Computed values

We ran B3PW91 on cubic Ca₃PbF₈ [Pm-3m] and found that its calculated VBM–CBM gap is 6.87 eV.

When orthorhombic Sc₂Cd [Cmcm] (on the lattice of Sc2Zn) is calculated with hybrid DFT (HSE06), the DOS within ~0.2 eV of EF is 0.737 states/eV per atom.

When cubic Ba₂HfZrO₆ [Fm-3m] is calculated with PET-OMat-S (machine-learned potential), the cell volume per atom is 15.0 Å3/atom.

When trigonal ScLaAl₂Si₂ [P-3m1] is calculated with hybrid DFT (HSE06), the E_f is -0.61 eV per atom.

When trigonal In₅AlP₄Bi₂ [P3m1] is calculated with DFT (LDA), the DOS within ~0.4 eV of EF is 0.164 states/eV per atom.

We ran rVV10 on AgAuBr2Cl2 [P-1] (-4.5% biaxial strain in the (001) plane) (remark: without LO-TO splitting) and found that its maximum zone-center phonon frequency (no LO-TO splitting) is 315 cm^-1.

We ran MS1 on orthorhombic NbRh₂Zn [Fmmm] and found that its cell volume per atom is 14.4 Å3/atom.

When tetragonal KGaSe₂ [I-42d] is calculated with DFT (r2SCAN), the lattice parameter a is 7.273 Å, the lattice constant c is 8.732 Å, the density is 3.836 g cm⁻³, the mean nearest-neighbour (NN) spacing is 2.628 Å and the mean bond length at the Ga site for 4-fold coordination is 2.416 Å.

When cubic magnesium hexafluorotitanate (MgTiF₆) [Fm-3m] is calculated with r²SCAN+D3(BJ) (remark: without LO-TO splitting), the maximum zone-center phonon frequency (no LO-TO splitting) is 687 cm^-1.

When monoclinic Pt₂Ge₂TeS [P2₁] is calculated with DFT-PBEsol, the transverse wave speed cT in a polycrystalline solid is 2.630 km/s and the Debye temperature from elastic constants is 328.5 K.

When hexagonal manganese mononitride (MnN) [P-62m] is calculated with DFT-PBEsol, the min. optical phonon freq. at Γ (imag. as negative) is 83.69 cm^-1.

When tetragonal SrMgO₂ [I4₁/amd] is calculated with DFT-PBEsol, the cell volume per atom is 13.4 Å3/atom.

We ran DFT-PBEsol on tetragonal TiNi₂Si₂ [I4/mmm] (remark: without LO-TO splitting) and found that its maximum zone-center phonon frequency (no LO-TO splitting) is 558 cm^-1.

When TiGeO4 [I41/a] is calculated with MS1, the calculated direct band gap is 3.079 eV.

We ran DFT (r2SCAN) on tetragonal AgAlSiSe₄ [I-4] (+1% uniaxial strain along [001]) and found that its lattice parameter a is 5.797 Å, its lattice constant c is 10.33 Å, its density is 4.581 g cm⁻³, its mean nearest-neighbour (NN) spacing is 2.361 Å, its shortest Si–neighbor distance in the first coordination shell is 2.292 Å and its maximum first-shell bond length around silicon is 2.292 Å.

When cubic OsGe [P2₁3] is calculated with PET-MAD-S 1.6 (machine-learned potential) (remark: without LO-TO splitting), the maximum zone-center phonon frequency (no LO-TO splitting) is 326 cm^-1.

We ran OFR2 on cubic SrPbFeNbO₆ [F-43m] (remark: not the ground state) and found that its calculated VBM–CBM gap is 0.23 eV.

We ran DFT-PBEsol on Cd2Sn3O8 [C2/m] (remark: without LO-TO splitting) and found that its maximum zone-center phonon frequency (no LO-TO splitting) is 636 cm^-1.

We ran DFT-PBEsol on tetragonal Ni₈Sn [I4/mmm] (-1.5% biaxial strain in the (001) plane) and found that its calculated VBM–CBM gap is 0.00 eV.

We ran LDA+SOC on trigonal MgSc₂GeO₆ [P-3m1] (-1.6% biaxial strain in the (0001) plane) and found that its elastic strain energy is 3.674 meV atom⁻¹ and its average of the two in-plane principal stresses (tension taken as positive) is -3.293 GPa.

We ran DFT-PBEsol on monoclinic PbCdSn₂Se₄ [C2/m] and found that its Debye temperature from elastic constants is 207.1 K.

When monoclinic K₂HSeI [P2₁/m] is calculated with DFT-PBEsol, the calculated direct band gap is 3.013 eV.

When orthorhombic TaVNb₂W₂C₆ [Amm2] is calculated with MACE-MPA-0 (machine-learned potential), the E_f is -0.32 eV per atom.

When Hf2TiRh [P4/mmm] is calculated with DFT (r2SCAN), the DOS within ~0.2 eV of EF is 1.179 states/eV per atom and the average Fermi velocity is 2.743 10⁵ m/s.